1. 2H-WS2 (P63/mmc): HSE06 hybrid DFT theoretical band gap 1.50 eV; vs experiment: band gap = 1.4 eV (bulk, indirect)